Computed values

When SnSb (F-43m) is calculated with vdW-DF-cx, the density of states within about 0.2 eV of the Fermi energy is 1.046 states/eV per atom and the ⟨v_F⟩ is 4.557 10⁵ m/s. When NbO2 (C2/m, no. 12) (+2.25% biaxial strain in the (001) plane, other dimensions held) is calculated with WC (remark: doubtful: the average over energy may be far from the value at the Fermi level itself, and can even change the other way), the density of states within about 0.4 eV of the Fermi energy is 0.336 states/eV per atom. We ran PBE+D3(BJ) on NbW2MoSe8 (P-6m2) and found that its density of states within about 0.4 eV of the Fermi energy is 0.217 states/eV per atom. When MoSeTe (Pmmn, no. 59) is calculated with rev-vdW-DF2, the ρ_calc is 7.248 g/cm³, the mean distance to the closest neighbouring atom is 2.603 Å, the unit-cell edge length a is 3.419 Å, the cell parameter along the b axis is 13.72 Å and the unit cell dimension c is 5.911 Å.